Computed values

Q: What does DFT-r2SCAN give for S substituting for Si at the (011) twin boundary in MnP-type NiSi (most stable site, one solute atom per 0.66 nm²)?
A: The shortest S-Ni distance from the solute is 2.21 Å, the shortest S-Si distance from the solute is 2.65 Å, the Bader charge of the S solute is -0.66 e and the Voronoi volume of the S solute is 12.5 Å³.

Q: What does DFT-r2SCAN give for the S_Si substitution at the CSL Σ5 (210)[001] symmetric tilt boundary in CaF2-structured NiSi2 (site of lowest segregation energy, one solute atom per 1.30 nm²)?
A: The shortest S-Ni distance from the solute is 2.30 Å, the shortest S-Si distance from the solute is 2.33 Å, the Bader charge of the S solute is -0.96 e and the Voronoi volume of the S solute is 16.4 Å³.

Q: What does DFT-r2SCAN give for S_Ni at the Σ5 (210)[001] STGB of CsCl-type NiAl (site of lowest segregation energy, one solute atom per 0.73 nm²)?
A: The shortest S-Ni distance from the solute is 2.14 Å, the shortest S-Al distance from the solute is 2.39 Å, the Bader charge of the S solute is -1.48 e and the Voronoi volume of the S solute is 12.8 Å³.